Computed values

[r2SCAN] In₂TeSe (R3̄m), Cl_Se center, 1/7 substitution: substitution energy E_sub = -0.27 eV
[r²SCAN+rVV10] TaNbW₆ (P4/mmm), Nb_Ta× center, 32-atom supercell, elemental reference states: formation energy = 0.11 eV
[PBEsol] NiIn₂ (Fddd): density of states within about 0.4 eV of the Fermi energy = 0.447 states/eV per atom
[r2SCAN] FeSi2 (Cmce), Be substituting for Si (site 1 of 2), 3.12% Be (remark: doubtful: the moment doesn't fit the electron count, so bands are partly filled on this k-mesh): total magnetization of the cell = 1.496 Bohr magnetons, maximum local spin moment = 1.227 Bohr magnetons
[SG4] TiCu6Al (Pmm2), Ga substituting for Al, 1 in 4 (remark: doubtful: it includes the strain energy of another functional's geometry): substitution energy E_sub = 0.37 eV
[LDA] PbSn4S5 (I4), (100) surface, 9.1 Å film (remark: doubtful: it includes the strain energy of another functional's geometry): surface energy σ = 0.35 J/m^2
[vdW-DF3-opt1] NbIr₂Cu, thin film exposing the (100) face, film thickness ca. 8 Å, Miller indices {110} referred to the underlying tetragonal lattice: density of states within about 0.2 eV of the Fermi energy = 0.875 states/eV per atom
[HSE06] NbNiCuAl (F4̄3m): density of states within about 0.4 eV of the Fermi energy = 0.365 states/eV per atom
[r²SCAN+rVV10] paraguanajuatite (Bi₂Se₃), Re_Bi center, 1/14 substitution: lattice parameter a = 4.126 angstrom, lattice constant c = 29.00 angstrom, avg. dopant–NN distance (6 neighbors) = 2.583 angstrom, ΔV/V (per-atom volumes) = -1.844 %
[mBEEF] W2CrSe4Te2 (P3m1), neutral Te-on-W antisite (site 2 of 2), 36-atom cell (remark: doubtful: the moment doesn't fit the electron count, so bands are partly filled on this k-mesh): total magnetization of the cell = 11.54 Bohr magnetons, maximum local spin moment = 3.125 Bohr magnetons
[HSE12] VMoSi, thin film exposing the (101̄0) face, approximately 12 Å thick, indexed in the ordered unit cell, with Nb on the outermost V sites: calculated band-gap energy = 0.00 eV
[r2SCAN] Rh₃NiGa₂ (P4/mmm), (110) surface, 6.3 Å thick: surface energy σ = 1.73 J/m^2
[HSE06] Rb₂CuAuCl₆ (I4/mmm): crystallographic density Dx = 3.743 g/cc, mean distance to the closest neighbouring atom = 2.538 angstrom, lattice parameter a = 7.265 angstrom, lattice constant c = 10.83 angstrom, average distance between Rb and its 12 nearest neighbours = 3.718 angstrom
[LDA] RbFeSe₂ (C2/c), Va_Fe× center, 32-atom supercell, elemental reference states (remark: doubtful: it includes the strain energy of another functional's geometry): formation energy = 2.45 eV
[SCAN+rVV10] SrTl₂SnCl₆ (R3), Se_Cl center (site 2 of 2), 1/18 substitution: calculated largest spacing between adjacent energy levels near the Fermi level = 2.359 eV, calculated occupied-unoccupied gap = 0.689 eV
[SOGGA] L12 TiRh₃, Cu_Ti center, 1/8 substitution (remark: doubtful: it includes the strain energy of another functional's geometry): substitution energy E_sub = 3.17 eV